Calculated properties

1. RbPaSe3 [R-3m]: PBEsol net magnetic moment μ 0.00 Bohr magnetons per atom
2. CdZn(OH)4 [P21, no. 4]: r2SCAN+D4 formation energy with respect to competing phases 28 meV per atom